Simulation summary

compound & system & method & remark & result \\
\hline
Al(N(CH3)2)(Me-amd) adsorbed on Al/Cu-terminated η2-CuAl(001) (axes b < c < a) & Me-amd: N,N'-dimethylacetamidinate & rev-vdW-DF2 & - & Al–C bond length in the adsorbate 2.54 Å; d_C–C of the adsorbed species 1.52 Å \\
Al(CH3)3/Al-terminated Al3Ti(110) with an Cl precoverage of 10.0 nm⁻² & periodic surface cell of 1.4 square nanometres & rev-vdW-DF2 & the surface itself rearranges; the layer has a lower arrangement that the search missed; may include a further rebuilding of the surface & Al–C bond length in the adsorbate 1.98 Å \\